1. tetragonal YSc2Ga2N5 (I4/mmm): r²SCAN density 5.591 g/cm³, mean distance to the nearest neighbour 2.139 Å, lattice constant a 3.215 Å, lattice constant c 22.32 Å, mean distance from the Ga site to its 6 nearest neighbours 2.255 Å
2. scheelite scandium orthovanadate: GGA-PBEsol density 4.303 g/cm³, mean distance to the nearest neighbour 1.803 Å, lattice constant a 4.836 Å, lattice constant c 10.55 Å, mean distance from the Sc site to its 8 nearest neighbours 2.214 Å; vs lab value: ScVO4 (I41/amd): density = 3.6 g/cm³
3. tetragonal TiAl4 (I4/m): r²SCAN density 3.260 g/cm³, mean distance to the nearest neighbour 2.740 Å, lattice constant a 6.450 Å, lattice constant c 3.815 Å, mean distance from the Ti site to its 12 nearest neighbours 2.811 Å
4. trigonal MgLaZn2Ge2 (P-3m1): r²SCAN density 6.118 g/cm³, mean distance to the nearest neighbour 2.719 Å, lattice constant a 4.409 Å, lattice constant c 7.082 Å, mean distance from the Zn site to its 7 nearest neighbours 2.724 Å
5. trigonal BaInO6I (P312): r²SCAN density 5.419 g/cm³, mean distance to the nearest neighbour 2.012 Å, lattice constant a 5.441 Å, lattice constant c 5.678 Å, mean distance from the Ba site to its 6 nearest neighbours 2.704 Å
6. triclinic Zn9Al2Ga (P-1): GGA-PBEsol density 6.626 g/cm³, mean distance to the nearest neighbour 2.627 Å, lattice constant a 5.438 Å, lattice constant b 6.189 Å, lattice constant c 6.200 Å, mean distance from Al to its 12 nearest neighbours 2.762 Å
7. tetragonal ZnZr (P4/nmm): r²SCAN density 7.001 g/cm³, mean distance to the nearest neighbour 2.798 Å, lattice constant a 3.065 Å, lattice constant c 7.906 Å, mean distance from the Zn site to its 12 nearest neighbours 2.887 Å
8. Sr4Ir4AlGaSi2 (I4mm): r²SCAN density 7.506 g/cm³, mean distance to the nearest neighbour 2.683 Å, lattice constant a 6.011 Å, lattice constant c 15.58 Å, mean distance from Ga to its 4 nearest neighbours 2.540 Å, mean distance from Al to its 4 nearest neighbours 2.481 Å
9. rhombohedral CsYIn2I6 (R3): GGA-PBEsol density 4.314 g/cm³, mean distance to the nearest neighbour 3.150 Å, lattice constant a 8.460 Å, lattice constant c 22.60 Å, mean distance from I to its nearest neighbour 3.015 Å
10. hexagonal YNiSi (P-6m2): GGA-PBEsol density 5.627 g/cm³, mean distance to the nearest neighbour 2.543 Å, lattice constant a 4.038 Å, lattice constant c 3.671 Å, mean distance from the Ni site to its 3 nearest neighbours 2.331 Å
11. rhombohedral B5As2P3 (R3m): r²SCAN density 3.954 g/cm³, mean distance to the nearest neighbour 1.984 Å, lattice constant a 3.279 Å, lattice constant c 40.16 Å, mean distance from the B site to its 4 nearest neighbours 2.008 Å
12. tetragonal CdHg4Te5 (I-4m2): r²SCAN density 7.267 g/cm³, mean distance to the nearest neighbour 2.844 Å, lattice constant a 4.661 Å, lattice constant c 32.67 Å, mean distance from the Hg site to its 4 nearest neighbours 2.847 Å
13. trigonal HfNbGaC (P-3m1): r²SCAN density 9.576 g/cm³, mean distance to the nearest neighbour 2.380 Å, lattice constant a 3.208 Å, lattice constant c 13.74 Å, mean distance from the Ga site to its 12 nearest neighbours 3.045 Å
14. rhombohedral Nb3Mo3PtAl (R3): r²SCAN density 10.05 g/cm³, mean distance to the nearest neighbour 2.587 Å, lattice constant a 7.184 Å, lattice constant c 8.742 Å, mean distance from the Pt site to its 12 nearest neighbours 2.839 Å
15. trigonal HfZrS4 (P-3m1), m/n superlattice, m = 1, n = 1: r2SCAN+D3(BJ) density 4.909 g/cm³, mean distance to the nearest neighbour 2.548 Å, lattice constant a 3.645 Å, lattice constant c 11.70 Å, mean distance from Hf to its 6 nearest neighbours 2.540 Å, mean distance from Zr to its 6 nearest neighbours 2.557 Å
16. orthorhombic BePb2S3 (Immm): r²SCAN density 6.585 g/cm³, mean distance to the nearest neighbour 2.558 Å, lattice constant a 3.647 Å, lattice constant b 5.797 Å, lattice constant c 12.40 Å, mean distance from the Be site to its 6 nearest neighbours 2.540 Å